DFT results

| crystal | symmetry | functional | remark | ΔH_f [eV atom⁻¹] |
|---|---|---|---|---|
| CsMgAgTe2 (cesium magnesium silver telluride) | I-4m2, #119 | DFT-r2SCAN | - | -0.96 |
| Ba3Mg2CdO6 (barium magnesium cadmium oxide) | C2, #5 | WC | - | -2.48 |
| intermetallic HfPdIn | Cmcm, #63 | MACE-MPA-0 (machine-learned potential) | - | -0.50 |
| Ga2LuAlS6 (gallium lutetium aluminum sulfide) | R3, #146 | DFT-r2SCAN | - | -1.18 |
| Cs6Au2IBr3 | C2 | DFT-HSE06 | doubtful: it includes the strain energy of another functional's geometry | -1.36 |
| CdGeTeO6 | P312 | MS0 | - | -1.45 |
| WRuIr2 | P4/mmm | DFT-r2SCAN | - | -0.28 |
| TaNTe | R-3m, #166 | r²SCAN+D3(BJ) | - | -0.90 |
| intermetallic BaSrCa2Pt | P4/mmm, #123 | PET-OMat-S (machine-learned potential) | - | -0.43 |
| BaSnO3 (barium tin oxide) | Pnma, #62 | DFT (LDA) | doubtful: it includes the strain energy of another functional's geometry | -2.44 |
| intermetallic MgLaPt2Al2 | P-3m1, #164 | DFT-PBEsol | - | -0.92 |
| TaGeAs | I4mm, #107 | PET-OMat-S (machine-learned potential) | - | -0.23 |